Computed values

An ordered monolayer of the alcohol C18H38O (R-OH → RO* + ½ H2, R = octadecyl) on bare NiAl(110) surface was studied in r2SCAN+rVV10 on rev-vdW-DF2 geometries (remark: not checked against measurements; a small difference, which magnifies errors), where its differential reaction energy per molecule from 3.46 to 4.33 molecules/nm² (negative = favorable) equals -2.9 eV.